r²SCAN predicts that AuNi2 (space group P-3m1) has a formation energy of 0.19 eV per atom.
BEEF-vdW gives Ga2Cu3Ag3 (space group Pmmm) a formation energy of 0.03 eV per atom.